Simulation summary

Q: What does rev-vdW-DF2 give for the AlH(CH3)2* → AlH(CH3)* + CH3* step on a mixed Al/Rh-terminated RhAl(110) slab carrying 5.9 co-adsorbed Cl per nm² (1.01 nm² cell) (remark: this method missed its lab check on clean surfaces' barriers; the layer rearranges into a higher form than its reference, and a lower one may exist; no saddle, and the path may rise further)?
A: The maximum energy along the proposed path relative to the separately adsorbed products is 0.45 eV and the highest energy on the proposed pathway, relative to the vapor-phase reactant is -1.85 eV.

Task: estimate the optB88-vdW//rev-vdW-DF2 result for the reaction O3* → O2* + O* on Rh(111) precovered with 1.3 hfac per nm² (1.57 nm² cell, hfac: hexafluoroacetylacetonate) (remark: the same calculation in rev-vdW-DF2 missed its lab check on clean surfaces' barriers; no saddle, as the path falls straight to the products; a reactant or product has no intact minimum).
Answer: maximum energy along the proposed path relative to the separately adsorbed products 2.40 eV and highest energy on the proposed pathway, relative to the vapor-phase reactant -2.90 eV

Q: What does RPBE//rev-vdW-DF2 give for Si3H8* → SiH3SiHSiH3* + H* on Ni/Si-terminated NiSi(111) with 0.6 iPr-dad per nm² (1.54 nm² cell, iPr-dad: 1,4-diisopropyl-1,4-diazabutadiene) (remark: getting through the layer probably has a higher barrier; no saddle, as the path falls straight to the products)?
A: The maximum energy along the proposed path relative to the separately adsorbed products is 1.47 eV and the highest energy on the proposed pathway, relative to the vapor-phase reactant is 0.51 eV.

Q: What does optB88-vdW//rev-vdW-DF2 give for the reaction TiCl* → Ti* + Cl* on Al-terminated Al3Ti(110) precovered with 5.7 Al(CH3) per nm² (1.4 nm² cell) (remark: the same calculation in rev-vdW-DF2 missed its lab check on clean surfaces' barriers; the layer rearranges into a lower form than its reference; an adsorbed state may be short-lived; the layer has a lower arrangement that the search missed; the search may have missed a lower arrangement of the layer; no saddle, and the path may rise further)?
A: The maximum energy along the proposed path relative to the separately adsorbed products is 0.60 eV.